DFT results

substitutional hydrogen on an oxygen site (H_O) in amorphous In$_{2}$O$_{3}$ was studied in HSE (remark: a learned potential made the glass; not checked against measurements; in r2SCAN it would probably ionise first at most sites), where its standard deviation over sites of the lowest single-hop barrier (charge +1, H moves among the metals) equals 0.61 eV.

Within HSE06 (relaxed in HSE06), H interstitial in 2:1:3 (In:Ga:Zn) amorphous In-Ga-Zn oxide (remark: a learned potential made the glass; not checked against measurements; in r2SCAN it would probably ionise first at some sites) is found to have a standard deviation over sites of the lowest single-hop barrier (charge -1, H moves among the metals) of 0.26 eV.

Within r²SCAN, V_O + 1H defect complex in low-density a-InGaZnO$_{4}$, ρ = 4.75 g cm⁻³ (remark: a learned potential made the glass; not checked against measurements) is found to have a standard deviation over sites of the lowest single-hop barrier (charge +1, from H on metal to a hydroxyl) of 0.39 eV and a standard deviation over sites of the lowest single-hop barrier (charge +1, H moves among the metals) of 0.59 eV.

H interstitial in 4:2:3 (In:Ga:Zn) amorphous In-Ga-Zn oxide was studied in HSE06 (relaxed in HSE06) (remark: a learned potential made the glass; not checked against measurements), where its standard deviation over sites of the lowest single-hop barrier (charge +1, the proton moves to another O) equals 0.28 eV.

H interstitial in 5:1:6 (In:Ga:Zn) amorphous In-Ga-Zn oxide was studied in r²SCAN (remark: a learned potential made the glass; not checked against measurements), where its standard deviation over sites of the lowest single-hop barrier (charge +1, the proton moves to another O) equals 0.26 eV.

Within HISS, H interstitial in 3:1:1 (In:Ga:Zn) amorphous In-Ga-Zn oxide (remark: a learned potential made the glass; not checked against measurements; in r2SCAN it would probably ionise first at some sites) is found to have a standard deviation over sites of the lowest single-hop barrier (charge -1, H moves among the metals) of 0.35 eV.

oxygen vacancy (V_O) in amorphous indium gallium zinc oxide with In:Ga:Zn = 1:1:2 was studied in HISS (remark: a learned potential made the glass; not checked against measurements), where its standard deviation over sites of the lowest single-hop barrier (charge +2, the vacancy moves) equals 0.30 eV.

Within HSE06 (relaxed in HSE06), an O vacancy holding two H in amorphous In-Ga oxide (In:Ga = 1:2) (remark: a learned potential made the glass; not checked against measurements) is found to have a standard deviation over sites of the lowest single-hop barrier (charge 0, H moves among the metals) of 0.42 eV.